DFT results

Crystal, Symmetry, System, Functional, Remark, Result
In3GaAs4, P-4m2, "neutral As vacancy (site 4 of 5), 32-atom cell", GGA-PBEsol, doubtful, net spin magnetization integrated over the cell 0.406 μ_B; max. atomic spin moment ms 0.036 μ_B
delafossite silver indium oxide, -, "Cd at the In position (CdIn), 1 of 7 replaced", GGA-PBEsol, "doubtful: the moment doesn't fit the electron count, so bands are partly filled on this k-mesh", net spin magnetization integrated over the cell 0.805 μ_B; max. atomic spin moment ms 0.057 μ_B
Zr4Ru7Si6, Im-3m, "Hf substituting for Zr, 1 in 8", GGA-PBEsol, -, DOS near EF (about ±0.4 eV) 0.660 states/eV per atom
monoclinic GaNi3Mn(010), "C2/c, monoclinic", thickness t = 12.9 Å, HSE, -, DOS near EF (about ±0.2 eV) 0.287 states/eV per atom; spin polarization near EF -13.06 %; max. atomic spin moment ms 3.942 μ_B
Zr4AgZn, P4/mmm, "(110) surface, 9.2 Å film", r²SCAN, -, mean NN distance 2.887 Å; separation of the film's two opposite outermost atomic planes 7.504 Å; minimum interatomic distance 2.839 Å
orthorhombic ZnCa2O3, "Immm, orthorhombic", "neutral Ca-on-Zn antisite (CaZn), 30-atom cell, chemical potentials of the pure elements", r²SCAN+D3(BJ), -, ΔEf -3.52 eV
tetragonal V2GdO4, "I41/amd, tetragonal", "Ta at the Gd position (Ta_Gd), 1 of 4 replaced", GGA-PBEsol, not the ground state, "unit cell dimension a 6.696 Å; lattice parameter c 6.628 Å; doped-site bond distance d_avg, averaged over the 4 nearest neighbours 2.082 Å; atomic volume change ΔΩ/Ω0 -3.380 %"
hexagonal Rb6AsBi, "P-6m2, hexagonal", -, MACE-MPA-0 (machine-learned potential), -, elastic stiffness coefficient c44 3.50 GPa; highest Γ-point phonon frequency of the simulation cell 90.71 cm⁻¹; Poisson's ratio (Voigt–Reuss–Hill average) 0.353; polycrystalline longitudinal elastic wave velocity vl 2.048 km/s; aggregate shear-wave velocity VS 0.977 km/s; ΘD (elastic) 89.73 K
tetragonal Zn4Pt5Sc, "P4/mmm, tetragonal", -, PET-OMat-S (machine-learned potential), without LO-TO splitting, highest-frequency Γ mode without LO–TO splitting 249 cm⁻¹
monoclinic MnCaCl6, "C2, monoclinic", "free-standing 2D crystal, thickness 1 layer", HISS, -, ionization energy 9.30 eV
trigonal ordered Ta0.75Nb1.25C, "P3m1, trigonal", "Hf at the Ta position (HfTa) (site 1 of 3), 1 of 12 replaced", GGA-PBEsol, -, DOS near EF (about ±0.4 eV) 0.449 states/eV per atom
Ba2Zr3O8, C2/m, "neutral Li interstitial, 26-atom cell", DD-r²SCANH, doubtful, net spin magnetization integrated over the cell 0.000 μ_B; max. atomic spin moment ms 0.032 μ_B